Al4PN3, freestanding sheet / SevenNet-0 (machine-learned potential) (remark: doubtful: the cell and its end members may not have kept one structure) / enthalpy of mixing from the two-dimensional end members AlN and AlP of the same structure type: 217.7 meV atom⁻¹
Al2PN, freestanding sheet / revTPSS (remark: doubtful: it includes the strain energy of another functional's geometry) / enthalpy of mixing from the two-dimensional end members AlN and AlP of the same structure type: 182.8 meV atom⁻¹
Al4P3N, freestanding sheet / SevenNet-0 (machine-learned potential) (remark: doubtful: the cell and its end members may not have kept one structure) / enthalpy of mixing from the two-dimensional end members AlN and AlP of the same structure type: 102.9 meV atom⁻¹